When KNaBi2 (P21/c) is calculated with r2SCAN+rVV10, the E_form is -0.40 eV/atom.

When KGaTe2 (No. 122) is calculated with r2SCAN+rVV10, the E_form is -0.79 eV/atom.

We ran r2SCAN+rVV10 on LiBiSb2 (No. 123) and found that its E_form is -0.18 eV/atom.

When Rb2Mo3O10 (No. 15) is calculated with r²SCAN, the E_form is -2.21 eV/atom.

When MnBr3 (No. 167) is calculated with r2SCAN+U+rVV10, the E_form is -0.81 eV/atom.

When SrCaNH (R3m) is calculated with r²SCAN, the E_form is -0.84 eV/atom.

When RbTlO(CO3) (P-6) is calculated with r²SCAN, the E_form is -1.37 eV/atom.

We ran r²SCAN on BaCu2 (Cmcm) and found that its E_form is 0.07 eV/atom.